Simulation summary

r2SCAN+rVV10 predicts that a Cl atom (in Cl3Si; bonded to Si, and to Ir of the surface) of reacted Si2Cl6 (split into Cl2Si (on Ir and O), Cl3OSi (with O from the slab, on Ir) and Cl (on Ir)) on Ir(111)-(2×2) with 0.25 ML of O in fcc sites (coverage 0.98 per nm²) (remark: other products may be lower) has a Cl–Si bond length of 2.08 Å, a d(Cl–Ir_surf) of 2.67 Å and a height above the topmost non-hydrogen atom of the adsorbate-free surface of 1.5 Å.